compound	space group	functional	result
Ga6S7	P3m1, no. 156	HSE06	volume 23.4 Å³ per atom
TaO2(OCN)	P21, no. 4	r2SCAN	electronic permittivity 3.58; lowest optical vibration at Γ 27 cm⁻¹; highest vibration at Γ, with the longitudinal shift 2371 cm⁻¹; total width of the hyperbolic ranges 705 cm⁻¹
Cs4AuCl3	P4/mmm	the Bethe-Salpeter equation (on r2SCAN's bands)	binding energy of the lowest singlet exciton by the Bethe-Salpeter equation 0.939 eV; height of the first bright exciton above the lowest singlet 0.000 meV; separation of the lowest singlet from the first that isn't dark 0.000 meV; total oscillator strength of the first bright exciton 1.57 per nm³; best-polarised oscillator strength of the first bright exciton 4.7 per nm³; height of the lowest singlet exciton above the lowest triplet 670.4 meV
PbInCl3	R3c	r2SCAN, of the electrons alone, at long wavelengths	refractive index 2.047; birefringence 0.015